DFT-LDA predicts that a substitutional Ag dopant in rhombohedral Bi (No. 166) (1 out of 32) (remark: doubtful) has a substitution energy E_sub of 1.17 eV.
rVV10 predicts that BSe (No. 164) has an average electron effective mass of 0.33 m₀.